Computed values

| formula | case | functional | remark | C_Q (e²qQ/h) of ¹¹⁵In [MHz] | ηQ |
|---|---|---|---|---|---|
| amorphous InGaZnO4 (cooled at 270 K/ps) | In atom (bonded to 4 O; to 5 O without the defect; 3.67 Å from the defect) at an O vacancy (charge +2; the missing O was bonded to 1 In and 2 Ga; nearest metals Ga at 1.6 Å, Ga at 2.1 Å, In at 2.3 Å, In at 3.3 Å and Zn at 3.6 Å) | r2SCAN | such values missed their lab check, which had only other elements; a learned potential made the glass; includes a lasting rearrangement of the glass | 235 | 0.55 |